Simulation summary

r2SCAN+rVV10 run on bare W(110), reaction W(CO)6 → W(CO)5* + CO* (dissociative adsorption), 1.13 nm² cell (remark: this method missed its lab check on barriers; a barrierless path may exist; a higher saddle may lie on the way; a lower path may exist; the saddle covers only a later part of the step; the saddle covers only part of the step) finished: reverse barrier = 0.66 eV
HISS run on an O vacancy near the interface of Si4O5N2 on Si(001), 4.7 Å into the amorphous Si4O5N2 from interface 1, total charge 0, reaction: among the atoms of Si-Si + HF, a step that breaks F-H and forms Si-H and Si-F (remark: one path at one site in one model; a more direct path may be much lower; the products have a lower arrangement; not checked against measurements) finished: reverse barrier = 4.53 eV
RPBE//r2SCAN+rVV10 run on Ge(110):H (1 H per top Ge), etch step (*Ge)(*GeH)Ge(OH)2 + H2O(g) + H2O(g) → (*Ge)Ge(OH)3 + *GeH2 + H2O(g) (H2O breaking the Ge-Ge chain bond, with a second H2O as the proton's relay; once the site has reacted with 1 H2O), 1.36 nm² cell (remark: r2SCAN+rVV10 missed its lab check on barriers; a higher saddle may lie on the way; the saddle covers only a later part of the step; the saddle covers only part of the step) finished: reverse barrier (from the adsorbed products) = 0.69 eV
HISS run on Ge_2Si≡Ge• centre near the interface of SiO2 on relaxed Si0.25Ge0.75(001), 0.5 Å into the Si0.25Ge0.75 from interface 2, total charge -1, reaction: Ge-H + H in a bond of the channel → bare Ge + H2 (remark: one path at one site in one model; the bonds that change differ from those named; the products have a lower arrangement; the same calculation in HSE06 missed its lab check) finished: reverse barrier = 0.45 eV, reaction energy (final less initial state) = 0.86 eV
RPBE//r2SCAN+rVV10 run on hydrogen-covered silicon (111) surface, reaction Si3H8(g) + H* → SiH3* + Si2H6(g) (exchange with a surface group; the molecule's Si atom gives one of its own H atoms to the leaving group, and takes the surface's) at a surface Si atom, 1.15 nm² cell (remark: not checked against measurements; a higher saddle may lie on the way) finished: reverse barrier (largest rise from a minimum to a saddle) = 1.94 eV
RPBE//r2SCAN+rVV10 run on (101) face of α-cristobalite (SiO2) bearing 4.9 single silanols (≡Si–OH) per square nanometre, reaction O-GaEt2* + H2O2 → O-GaEt(OEt)* + H2O (oxidant's insertion; following O-H* + GaEt3 → O-GaEt2* + C2H6; the grafted Ga is bonded to one O and one OH of the surface), 1.63 nm² cell (remark: not checked against measurements; a higher saddle may lie on the way; the saddle covers only a later part of the step; the saddle covers only part of the step) finished: reverse barrier (from the adsorbed products) = 0.15 eV
HISS run on Si dangling bond backed by two Si and one O near the SiO2/Si0.75Ge0.25(001) interface, with the Si0.75Ge0.25 strained to Si, 0.7 Å into the Si0.75Ge0.25 from interface 2, total charge +1, reaction: Si-H → H in one of that atom's back bonds (remark: one path at one site in one model; the end is hardly a minimum; the same calculation in HSE06 missed its lab check) finished: reverse barrier = 0.03 eV
HSE06-D3(BJ)//r2SCAN+rVV10 run on clean (110) facet of In0.5Ga0.5As, etch step *GaBr + HBr(g) → *GaBr-Br + H (on 1 As), where Br is shared with Ga (HBr splitting its H-Br bond; once the site has reacted with 1 HBr), 1.46 nm² cell (remark: not checked against measurements; a barrierless path may exist; a higher saddle may lie on the way; the alloy is an ordered stand-in; the molecule first splits at other atoms; the saddle covers only a later part of the step; the saddle covers only part of the step) finished: reverse barrier = 0.07 eV